Simulation summary

vacancy on a W site near the interface of amorphous HfO2 on monolayer WSe2, 3.2 Å into the monolayer WSe2 from interface 1, at a site bonded to 6 Se by HSE06+D3(BJ) (remark: one site in one model; the carrier is trapped on other atoms nearby; the defect moves or rebonds away from this site; this method missed its lab check) -> 183W isotropic hyperfine interaction at the main spin-bearing atom, charge state +1 -30.4 MHz
Si2H6* → SiH3SiH2* + H* on Rh(111) with 2.5 Me-amd per nm², 1.57 nm² cell, Me-amd: N,N'-dimethylacetamidinate by r²SCAN+rVV10//rev-vdW-DF2 (remark: the same calculation in rev-vdW-DF2 missed its lab check on clean surfaces' barriers; an adsorbate has partly split; the saddle has no imaginary mode on a rigid slab; the saddle is mainly another motion than the bond's breaking; the slab's lower magnetic state isn't used; further bonds break past the saddle) -> E_a,rev (from separately adsorbed products) 5.29 eV
tetragonal strontium titanium oxide (I4/mcm), H(i)-Al(Ti) associate, charge 0, C1 but nearly Cs symmetry, local vibrational mode: the 3rd highest of 3, a bend or wag of H across its bond to O by PBEsol at r²SCAN's lattice (remark: the perfect host has unstable modes in r2SCAN; may lie within the host's longitudinal optical band) -> harmonic frequency 901 1/cm
the gas-phase protolysis GeClI3 + HI → GeI4 + HCl by transition-state theory with Eckart tunneling on CCSD(T)//ωB97X-D3(BJ) (remark: the same calculation in ωB97M-V missed its lab check on rates; its basis overbinds saddles with such heavy atoms, so the barrier is probably too low) -> log10 k at 100 °C (high-pressure limit, k in cm³ molecule⁻¹ s⁻¹) -34.2, log10 k at 200 °C (high-pressure limit, k in cm³ molecule⁻¹ s⁻¹) -29.8, log10 k at 300 °C (high-pressure limit, k in cm³ molecule⁻¹ s⁻¹) -27.0, log10 k at 400 °C (high-pressure limit, k in cm³ molecule⁻¹ s⁻¹) -24.9
gas-phase formation of WBr2F3 and HBr from WBr3F2 and HF by protonolysis by ωB97M-V//ωB97X-D3(BJ) (remark: this method missed its lab check on transition metals' reaction enthalpies; strong spin-orbit coupling is left out) -> ΔH_rxn at 298 K -8.1 kJ/mol, reaction Gibbs free energy (T = 100 °C, p = 1 bar) -13.4 kJ/mol, reaction Gibbs free energy (T = 200 °C, p = 1 bar) -15.1 kJ/mol, reaction Gibbs free energy (T = 300 °C, p = 1 bar) -16.8 kJ/mol, reaction Gibbs free energy (T = 400 °C, p = 1 bar) -18.5 kJ/mol
amorphous indium gallium oxide with an atomic In:Ga ratio of 3:1, In atom (neighbours O at 2.05, 2.11, 2.11, 2.12 and 2.47 Å; nearest metal Ga at 3.35 Å; 2.91 Å from the defect) at interstitial H (charge +1; as a hydroxyl; nearest metals Ga at 2.4 Å, In at 2.6 Å, In at 2.7 Å, In at 2.9 Å and In at 3.1 Å) by r²SCAN ΔSCF (remark: not checked against measurements; a learned potential made the glass; without the cell's charged background, about 0.2 eV higher per unit of positive charge) -> In 3d XPS binding energy shift vs. the mean over In atoms in the defect-free film 0.17 eV
WBr5 adsorbed on Si-terminated tetragonal WSi2(112) precovered with 6.4 Cl per nm², 1.24 nm² cell by rev-vdW-DF2 (remark: the surface itself rearranges; the layer rearranges into a higher form than its reference, and a lower one may exist; the layer has a lower arrangement that the search missed; may include a further rebuilding of the surface) -> minimum adsorbate–surface Br–Si distance 2.42 Å, longest tungsten-bromine bond length in the adsorbate 2.74 Å
second TS in the cleavage of the Si-N bond of Si(OH)F2-NHSiH3 by H3PO4 with H3O⁺ in water (cluster model of Si₃N₄), 3 further explicit waters, etchant at 1 mol/L, its parts already together, associative path; at this point: H transfer by B3LYP-D4/C-PCM -> Si–N distance to the leaving group 1.779 Å, imaginary-mode frequency ν_i (magnitude) 596 1/cm
the reaction SiH2Cl2* → SiH2Cl* + Cl* on Co/Si-terminated CoSi2(110) by r²SCAN+rVV10//rev-vdW-DF2 (remark: the same calculation in rev-vdW-DF2 missed its lab check; it probably has a faster way to split) -> forward activation barrier from the adsorbed reactant 0.45 eV, E_TS relative to the gas-phase reactant -0.03 eV
m-hafnium dioxide, Ta(Hf)-Al(Hf) associate, charge +1, spin 1/2, about C1 symmetry, nucleus: O with 1 Al at 2.08 Å and 2 Hf at 2.28 to 2.31 Å, with the most spin by r²SCAN on HSE06 geometries (remark: a lower, rearranged state exists) -> e²qQ/h for ¹⁷O -12.4 MHz, Voronoi spin population of the atom 0.774 electrons
gas-phase oxidative addition Pt(acac)2 + N2H4 → Pt(acac)2(NH2)2, acac: acetylacetonate by ωB97X-D3(BJ) (remark: spin-contaminated) -> entropy of activation at 298 K with respect to the free reactants (singlet channel, 1 bar standard state) -146.1 J/(mol K), zero-point energy of the singlet transition state relative to the separated reactants -8.4 kJ/mol
pristine GaAs (110) facet, Ga atom (in C4H10Ga; bonded to 2 C, and to 2 As of the surface) of reacted GaEt3 (split into C4H10Ga (on As) and C2H5 (on Ga)), coverage 0.74 per nm² by PBEsol ΔSCF on r²SCAN+rVV10 geometries (remark: its lab check passed, but had no case like this; its calibration, in a metal, may not carry over; other products may be lower) -> Ga 2p3/2 BE (vs. E_vac of the adsorbate-free surface, one-point calibration to experiment) 1121.63 eV
O-decorated N vacancy near the SiO2/Si3N4 interface, 1.8 Å into the amorphous Si3N4 from interface 1 by DFT-HSE06 (remark: one site in one model) -> total spin magnetization in charge state -1 0.00 Bohr magnetons, nearest-neighbor distance of the O atom, to Si, charge state -1 1.617 Å, intrinsic atomic orbital (IAO) partial charge of O in charge state -1 -0.93 e
clean Ta(110), ordered monolayer of the thiol C11H24S (R-SH → RS* + ½ H2, R = undecyl), 5.21 molecules per nm², 2 per cell by rev-vdW-DF2 (remark: this kind of calculation missed its lab check) -> adlayer thickness from the outermost atom of the uncoated surface to that of the adsorbates, disregarding hydrogen 14.6 Å
Th diffusion along the coincidence interface of Ir(111) with N-terminated wurtzite AlN(000-1), matched at 4:3 surface cells, rotated by 30°, AlN strained by 1% and 1% by DFT-r2SCAN (remark: this method missed its lab check; an idealized interface; may depend on the cell's width) -> activation energy for diffusion along [-101] (including any defect formation energy) 3.13 eV, activation energy for diffusion along [1-21] (including any defect formation energy) 3.13 eV, change in diffusion activation energy from bulk to boundary (direction of lowest activation energy) 0.13 eV, activation energy in the easiest direction minus the bulk value, plus the segregation energy -4.53 eV
diffusion of the pair of substitutional Ge and a vacancy on Al sites along the Σ5 (310)[001] symmetric tilt grain boundary in CsCl-type IrAl by RPBE (remark: not checked against measurements) -> migration energy barrier in the [001] direction 1.11 eV, migration energy barrier in the [1-30] direction 3.51 eV, lowest-direction migration energy relative to bulk -1.19 eV, migration barrier in the easiest direction minus the bulk's, plus the segregation energy -1.72 eV
amorphous indium gallium zinc oxide with an atomic ratio of In:Ga:Zn = 1:3:2, H atom (neighbours Ga at 1.88 Å (which has 5 O), In at 1.89 Å (5 O), Zn at 1.96 Å (4 O); nearest O at 2.33 and 2.44 Å) at interstitial H (charge -1; as H on metal; nearest metals In at 1.9 Å, Ga at 1.9 Å, Zn at 2.0 Å, Ga at 3.1 Å and Ga at 3.3 Å) by HSE06 on r²SCAN geometries (remark: such values missed their lab check, which had only other elements; a learned potential made the glass; usually not the lowest form at this charge) -> nuclear quadrupole coupling constant C_Q of ²H -0.041 MHz, EFG asymmetry parameter η 0.65
substitutional nitrogen (N_O) with additional hydrogen near the a-SiO2/a-InGaZnO4 heterointerface, 6.5 Å into the amorphous InGaZnO4 from interface 1 by DFT-HSE06 (remark: one site in one model; the glass itself may hold the carrier; the passivant doesn't stay bonded at the defect; includes a wider rearrangement of the stack; an unsure charge correction; this method missed its lab check) -> trap energy E_T − E_V for the +6/+5 transition, with respect to the a-InGaZnO4 valence band 1.94 eV, trap energy E_T − E_V for the +5/0 transition, with respect to the a-InGaZnO4 valence band 2.21 eV
a-ZrF4, reaction Zr* + 4 F* + 4 C2H6(g) → Zr vacancy + Zr(C2H5)4(g) + 4 HF(g) at a top Zr atom (originally bonded to 6 F), 1.39 nm² cell by rev-vdW-DF2//r²SCAN+rVV10 (remark: r2SCAN+rVV10 missed its lab check on which materials etch; one site of one small amorphous model) -> overall ΔE per removed atom 12.48 eV
Si vacancy containing 2 H atoms close to the interface between HfSiO4 and the underlying Si(001), 3.1 Å into the Si from interface 1, the upper (001) face of Si against HfSiO4 by DFT-HSE06 (remark: one site in one model; this method missed its lab check) -> 29Si isotropic hyperfine interaction at the main spin-bearing atom, charge state -1 -532.1 MHz
fluorinated bixbyite In2O3(111), with 3.4 bridging F per nm², surface O atom (bonded to Mo of the adsorbate; 3.0 Å above the adsorbate-free surface's top heavy atom) beside reacted MoF6 (split into F5MoO (with O from the slab, on In) and F (on In)), coverage 0.56 per nm² by r²SCAN on r²SCAN+rVV10 geometries (remark: other products may be lower; less sure, as electrons probably drifted into a level that the hole pulls down) -> Bader charge of O with the core hole (hole charge included) -0.46 e
α-cristobalite SiO2(101) with 4.9 single silanols per nm², band of the O-H stretch of weakly hydrogen-bonded OH bonded to Si (the lower in wavenumber of 2 such; one mode per cell) at the reacting site before the step O-H* + InMe3 → O-InMe2* + CH4, 1.6 nm² cell by r²SCAN+rVV10 (remark: such values missed their lab check in r2SCAN+rVV10; rough for a hydrogen-bonded group) -> anharmonic wavenumber estimated from a Morse potential 3500 1/cm
pristine (001) facet of monoclinic-phase ZrO2, etch step Cl2(g) → Cl (on 1 O and 2 Zr) + Cl (on 1 Zr) (Cl2 breaking its Cl-Cl bond), 1.07 nm² cell by r²SCAN+rVV10 (remark: the molecule's bond ends only stretched, and its full parting wasn't followed; the surface is metastable, as it has a lower form) -> change in zero-point energy from the separated reactants to the product 0.03 eV
ZnO(10-10)-supported Sb_2 (clean surface, wurtzite phase), lowest form found, unreacted with the surface by DFT-PBEsol (remark: the same calculation in r2SCAN+rVV10 missed its lab check) -> per-atom dissociation energy of the supported cluster into isolated adatoms 0.94 eV, energy to remove one atom from the cluster as an isolated adatom 1.89 eV, cluster binding energy per atom with respect to atoms in vacuum (> 0 if bound) 2.79 eV
bare β-Ga2O3(010), etch step (*F)(*O)2(*OH)GaF2 → the surface without it + GaF3(g) (GaF3 leaving; once the site has reacted with 3 HF), 1.37 nm² cell by r²SCAN+rVV10 (remark: not checked against measurements; it's only for a move to another site; other bonds change too; the saddle may be that of another motion; the surface is metastable, as it has a lower form) -> overall reaction barrier, taken as the greatest climb from any state to a later one on the energy profile including desorption 4.09 eV
the Σ5 (310)[001] symmetric tilt grain boundary in bcc Mo, pulled along its normal at 0 K with the lateral lattice held, 52-site bicrystal 5.2 Å across at its narrowest with boundaries 13 Å apart, 520 eV cutoff by DFT-PBEsol (remark: not checked against measurements; usually a few % past an instability) -> ideal tensile strength (maximum normal stress) 31.3 GPa
amorphous indium zinc oxide with an atomic In:Zn ratio of 1:5, O atom (bonded to 4 Zn; 3.24 Å from the defect) at interstitial H (charge -1; as H on metal; nearest metals Zn at 1.7 Å, Zn at 1.8 Å, Zn at 2.2 Å, Zn at 2.7 Å and Zn at 2.7 Å) by DFT-r2SCAN (remark: not checked against measurements; a learned potential made the glass; usually not the lowest form at this charge; without the cell's charged background, about 0.2 eV higher per unit of positive charge; with the core hole its sign may differ) -> initial-state O 1s core-level binding energy shift relative to the O average in the defect-free film -0.30 eV, initial-state O 1s core-level binding energy shift relative to the same atom in the defect-free structure -0.14 eV
layered hexagonal GaN alloyed with Ca and Hf (16.7% and 16.7% of the cation sublattice, respectively), flat layers imposed, clamped to the wurtzite phase's (0001) plane at 0% biaxial strain, one quasi-random Ga32Ca8Hf8N48 cell by r²SCAN+rVV10 -> mean atomic charge of Ga from Bader analysis 1.65 e, mean atomic charge of Ca from Bader analysis 1.41 e, mean atomic charge of Hf from Bader analysis 2.35 e, mean atomic charge of N from Bader analysis -1.73 e
gas-phase dissociative electron attachment e⁻ + YEt2(NH2) → YEt2⁻ (rearranged) + NH2 by ωB97M-V//ωB97X-D3(BJ) (remark: not checked against measurements) -> thermochemical threshold at 0 K 3.55 eV
ZrO2:(Sc,W) in the polar Pca2₁ phase, on 12.5% and 6.25% of cation sites respectively, stress-free, one quasi-random Zr26Sc4W2O64 cell, uniform polarization reversal with oxygen crossing the cation planes, through Pbcm by DFT (LDA) (remark: not checked against measurements) -> ferroelectric switching barrier 138.3 meV per formula unit, ΔE(reversed − initial), same dopant site occupancy -1.4 meV per formula unit, spontaneous polarization P_s (half the switched charge along c) 69.2 μC cm⁻²
amorphous gallium zinc oxide with an atomic Ga:Zn ratio of 1:2, Zn atom (bonded to 4 O; 3.58 Å from the defect) at an O vacancy holding one H (charge -1; as H on metal; the missing O was bonded to 1 Ga and 2 Zn; nearest metals Zn at 1.3 Å, Zn at 2.0 Å, Ga at 2.7 Å, Ga at 3.2 Å and Ga at 3.4 Å) by LAK on r²SCAN geometries (remark: such values missed their lab check; a learned potential made the glass; metals trap two of the electrons, and in HSE06 such forms are almost never as stable as charge +1) -> ⁶⁷Zn quadrupole coupling C_Q (eQV_zz/h) -19.3 MHz
α-aluminium oxide, Y(Al)-Mg(Al) associate, in its lowest form at each charge by DD-r²SCAN (remark: the supercell may bias an open shell's anisotropy; not checked against measurements) -> lowest eigenvalue of the elastic dipole tensor in charge state +1, with the Fermi level at the VBM (positive for lattice expansion) 27.6 eV, elastic dipole tensor, middle principal component, q = +1, E_F at VBM, positive if the defect expands the lattice 32.8 eV, largest eigenvalue of the defect force-dipole tensor at charge +1, with the Fermi level at the valence band edge (positive when the defect expands the lattice) 39.3 eV